Calculated properties

a-In-Ga-O (cation ratio In:Ga = 1:2), 13 O atoms (those within 4 Å of the defect) at an O vacancy (charge 0; the missing O was bonded to 2 In and 2 Ga; nearest metals In at 1.8 Å, Ga at 2.1 Å, Ga at 2.1 Å, In at 2.6 Å and Ga at 3.3 Å)
functional: r2SCAN meta-GGA
remark: not checked against measurements; a learned potential made the glass
average O 1s XPS binding-energy shift (initial-state approximation, referenced to the same atoms without the defect): 0.16 eV

Si(110) surface with all other sites capped by H, band of the bend of SiH bonded to Ge and two Si (2 modes per cell) beside the reacting site before the step SiH4(g) → SiH3* + H* (at two bonded surface atoms (bare Ge and bare Ge)), 1.3 nm² surface cell
functional: DFT (PBEsol)
remark: not checked against measurements
IR intensity per cell from the dynamic dipole normal to the surface: 0.9 km/mol

H at a Σ = 7 (321)[-111] symmetric tilt boundary in BCC W, 1 solute atom per 0.94 nm²
functional: r2SCAN meta-GGA
remark: not checked against measurements
energy to move an interstitial solute from bulk W to the free surface, solute as found on cleavage (negative if bound): -1.62 eV

CH4 adsorbed on Si-terminated IrSi(011) (axes b < a < c) precovered with 8.9 CH3 per nm², supercell area of 1.57 nm²
functional: rev-vdW-DF2
remark: this method missed its lab check on clean surfaces; the layer rearranges into a lower form than its reference
E$_{ads}$ (negative if bound): -0.13 eV
weakening of adsorption relative to the clean surface (positive if weaker): 0.02 eV

zinc-blende InP in F-43m, Mg on In's site next to O on P's site, charge 0, C3v symmetry, local vibrational mode: the 2nd highest of 4, 2-fold degenerate, in a phonon gap
functional: r2SCAN meta-GGA
fraction of the mode's kinetic energy on a P atom 2.60 Å from the defect's Mg atom (3rd largest fraction among 3 such atoms): 0.03
KE(defect Mg)/KE(mode): 0.02

Zr(NMe2)4 adsorbed on bare MgO(100), molecular adsorption, coverage 0.71 nm⁻²
functional: r2SCAN+rVV10
surface deformation energy: 0.69 eV
deformation energy of the adsorbate: 1.22 eV
adsorbate-surface interaction energy E$_{int}$ at the adsorbed geometry: -3.83 eV
E$_c$^nl contribution to E$_{ads}$: -0.89 eV

ferroelectric orthorhombic hafnium(IV) oxide, $\mathrm{C_{O}}$-$\mathrm{Si_{Hf}}$, charge +2, at a 4-fold site of O, C1 symmetry, local vibrational mode: the highest of 3, shared by the defect's C and Si
functional: r2SCAN meta-GGA
remark: its lab check passed, but had no case like this; the structure may be metastable in r2SCAN
harmonic vibrational wavenumber: 953 cm-1
vibrational wavenumber in the harmonic approximation using a cell with 96 sites and a single k point: 962 cm-1
harmonic vibrational wavenumber after ¹²C → ¹³C isotopic substitution of the defect's C: 933 cm-1
harmonic vibrational frequency with silicon-30 substituted for the defect's silicon-28 atom: 948 cm-1

wurtzite gallium mononitride, $\mathrm{As_{N}}$-$\mathrm{V_{N}}$, total spin moment of 1 μB in the 0 charge state and 0 μB in the -1 charge state
functional: HSE06 hybrid DFT
remark: such values missed their lab check
lattice relaxation energy in charge state 0, starting from the relaxed structure of charge state -1: 0.69 eV
dimensionless Huang–Rhys coupling constant S for the defect relaxing in charge state 0 from its charge -1 geometry: 23
effective vibrational energy ħΩ of the charge 0 state along the 0/-1 configuration coordinate: 25 meV
lattice relaxation energy in charge state -1, starting from the relaxed structure of charge state 0: 0.69 eV
dimensionless Huang–Rhys coupling constant S for the defect relaxing in charge state -1 from its charge 0 geometry: 21
effective vibrational energy ħΩ of the charge -1 state along the 0/-1 configuration coordinate: 28 meV

reaction chd* → cyclo[CH2CHCHCHCHCH]* + H* on Ru(0001) precovered with 3.1 Me-amd per nm², 1.59 nm² cell, Me-amd: N,N'-dimethylacetamidinate, chd: 1,3-cyclohexadiene
functional: harmonic transition-state theory on RPBE//rev-vdW-DF2
remark: any barrier to entering the layer is left out; may be too fast, as any rise to the separated fragments isn't counted
log10 of the reactive uptake coefficient at 300 °C, excluding site blocking by the layer: -36.1

reaction Ir(MeCp)(chd)(g) + 6 NH3(g) → Ir(s) + C6H6(g) + 6 HCN(g) + 21/2 H2(g), chd: 1,3-cyclohexadiene
functional: r2SCAN+rVV10//rev-vdW-DF2
remark: this method missed its lab check, putting depositions too far uphill
ZPE-uncorrected reaction energy (electronic energies only): 13.59 eV
Δ$_r$G at 200 °C, p$_i$ = 1 bar for every gas: 4.40 eV
Δ$_r$G at 300 °C, p$_i$ = 1 bar for every gas: 3.00 eV
Δ$_r$G at 400 °C, p$_i$ = 1 bar for every gas: 1.56 eV

SF$_6$ adsorbate on bixbyite Y$_2$O$_3$(111) bearing 3.1 bridging F per nm² from fluorination, molecular adsorption, coverage 0.52 nm⁻²
functional: HSE06-D3//r2SCAN+rVV10
remark: not checked against measurements
adsorption energy E$_{ads}$ (negative = exothermic): -0.49 eV

a-Ga-Zn-O (cation ratio Ga:Zn = 1:1), O atom (bonded to 2 Ga and 1 Zn; 2.98 Å from the defect) at an O vacancy holding one H (charge +1; as H on metal; the missing O was bonded to 1 Ga and 2 Zn; nearest metals Zn at 1.6 Å, Zn at 1.9 Å, Ga at 2.8 Å, Ga at 3.2 Å and Ga at 3.4 Å)
functional: r2SCAN meta-GGA
remark: not checked against measurements; a learned potential made the glass; includes a lasting rearrangement of the glass; without the cell's charged background, about 0.2 eV higher per unit of positive charge; with the core hole its sign may differ
initial-state chemical shift of the O 1s binding energy from its mean in the defect-free film: -0.36 eV
O 1s binding energy shift without final-state effects, relative to the same atom in the absence of the defect: -0.07 eV

gaseous W(CH3)4F2
functional: ωB97X-D3(BJ)
molecular dipole moment: 2.05 D

Ga$_2$O$_3$ (amorphous), Ga atom (bonded to 4 O; 3.46 Å from the defect) at an O vacancy (charge 0; the missing O was bonded to 4 Ga; nearest metals Ga at 1.2 Å, Ga at 1.7 Å, Ga at 2.2 Å, Ga at 2.5 Å and Ga at 3.5 Å)
functional: LAK on r2SCAN geometries
remark: such values missed their lab check; a learned potential made the glass; the sign means little, as η is near 1
C_Q (e²qQ/h) of ⁷¹Ga: -8.5 MHz

Nb3Al in Pm-3n, free-standing 0.92 nm diameter [110] nanowire, 28 atoms per repeat, as Al7Nb21
functional: RPBE on rescaled r2SCAN geometries
remark: not checked against measurements
energy per atom relative to the bulk crystal at 0 K: 0.976 eV atom⁻¹
excess energy per unit nominal surface area at 0 K: 2.02 J m⁻²

Mo(NH$_3$)(PF$_3$)$_5$* dissociation to Mo(NH$_2$)(PF$_3$)$_5$* and H* on the Mo/N termination of β-Mo$_2$N(001)
functional: optB88-vdW//rev-vdW-DF2
remark: the same calculation in rev-vdW-DF2 missed its lab check
E$_{TS}$ − E$_{IS}$, with the adsorbed reactant as initial state: 0.66 eV

cyclo[CH$_2$CH$_2$CH$_2$CHCHCH]* on Al/Ru-terminated RuAl(110)
functional: optB88-vdW//rev-vdW-DF2
remark: the same calculation in rev-vdW-DF2 missed its lab check
formation energy (reference species: CH$_4$(g), H$_2$(g)): 4.25 eV

lone Hf ad-atom on Pt(100)
functional: transition-state theory on RPBE with r2SCAN+rVV10's prefactor
remark: the same calculation in r2SCAN+rVV10 missed its lab check on barriers
hopping rate per path in the easiest direction at 25 °C: 2.6e-14 s⁻¹
hopping rate per path in the easiest direction at 100 °C: 4.3e-09 s⁻¹
hopping rate per path in the easiest direction at 250 °C: 0.0038 s⁻¹
hopping rate per path in the easiest direction at 400 °C: 7.6 s⁻¹

quartz-type germanium(IV) oxide, $\mathrm{S_{O}}$-$\mathrm{V_{O}}$, lowest-energy structure on the migration pathway
functional: r2SCAN meta-GGA
remark: a rival form or path lies close; depends on the cell's size; not checked against measurements
defect relaxation volume in charge state +2 at E$_F$ = E$_{VBM}$: -3.9 Å^3
relaxation volume for q = +2, E$_F$ at the CBM: 9.5 Å^3

OH⁻-mediated Si–N bond breaking in the SiF$_3$-NHSiH$_3$ cluster model of silicon nitride in water, 4 extra explicit H2O, [etchant] = 1 M, associative pathway
functional: ωB97M-V/C-PCM//B3LYP-D4
remark: this method missed its lab check; ωB97M-V's Si-N barriers are far below those from measured etch rates
largest free energy barrier at 25 °C measured from the reactants or any preceding minimum: 58.3 kJ/mol
lg(k/s⁻¹) per bond from Eyring theory at 25 °C and c(etchant) = 1 mol/L: 2.6

paratellurite (tellurium(IV) oxide), $\mathrm{Li_{Te}}$, Δμ$_i$ = 0 for all elements, relative to the elemental phases
functional: HSE06 hybrid DFT
remark: not checked against measurements
energy of defect formation with the Fermi level at the gap centre: -0.94 eV
q minimizing the formation energy E$_f$(q) at E$_F$ = E$_g$/2 above the VBM: -3 e
formation energy (charge -1, Fermi level at VBM): 2.52 eV
formation energy (charge -3, Fermi level at VBM): 5.35 eV

aluminium trifluoride (AlF$_3$), fluorine recoil atom, 176-atom α-AlF$_3$ supercell at 0 K, 2-fold Al-coordinated recoil atom, direction ≈ [-1010] + 3°, 78° to the nearest bond, b = 0.2 Å for the F atom 3.4 Å ahead
functional: r2SCAN molecular dynamics
maximum kinetic energy of any atom other than the PKA at a recoil energy of 11.9 eV: 3.2 eV
maximum kinetic energy of any atom other than the PKA at a recoil energy of 14.3 eV: 4.9 eV
maximum kinetic energy of any atom other than the PKA at a recoil energy of 17.2 eV: 7.1 eV
maximum kinetic energy of any atom other than the PKA at a recoil energy of 18.8 eV: 8.2 eV
maximum kinetic energy of any atom other than the PKA at a recoil energy of 20.6 eV: 9.6 eV

perovskite-phase CaTiO$_3$ with Ba occupying 6 of the Ca sites and Zr occupying 6 of the Ti sites in 8 formula units, stress-free P1 structure, one SQS configuration
functional: r2SCAN+rVV10
remark: not checked against measurements
calculated band gap: 3.36 eV

ligand redistribution Mo(CH$_3$)$_3$F$_3$(g) + Al(CH$_3$)$_3$(g) → Mo(CH$_3$)$_4$F$_2$(g) + Al(CH$_3$)$_2$F(g)
functional: CCSD(T)//ωB97X-D3(BJ)
remark: not checked against measurements
molar reaction enthalpy Δ$_r$H at T = 298 K: -91.0 kJ/mol